Crystal, Symmetry, System, Theory, net magnetization [μB per atom]
RhNi3, -, "(100)-oriented film, about 8 Å thick ({0001} on the underlying hexagonal axes)", LDA, 0.70
DyNi2P2, #139, -, HSE, 1.00
Co2Ni3As2, -, "(010)-oriented film, about 11 Å thick (on the ordered crystal's own axes), with Mn for the outermost Co", r²SCAN, 0.79
(10-10) W2Fe3Si surface, #194, 12.2 Å film, GGA-PBEsol, 0.75
MnHgTe2, R-3m, "(11-20) surface, 7.6 Å film", r²SCAN, 0.89
(110) USb surface, #221, 10.4 Å film, MGGAC, 1.51
TaCrMo4C4, #10, -, HSE12, 0.21
FeNiTe, #164, "free-standing 2D crystal, 1 layer", LDA, 0.77